DFT results

Task: estimate the r2SCAN+rVV10 result for a surface W atom (bonded to 10 W, and to C of the adsorbate; level with the adsorbate-free surface's top heavy atom) beside intact adsorbed acetic acid on bare (110)-oriented tungsten surface (surface concentration Γ = 0.88 nm⁻²) (remark: at best metastable, as a reacted form is lower).
Answer: length of the shortest tungsten–tungsten bond 2.69 Å, W-W bond length (max) 3.33 Å and d(W–C_ads) 2.20 Å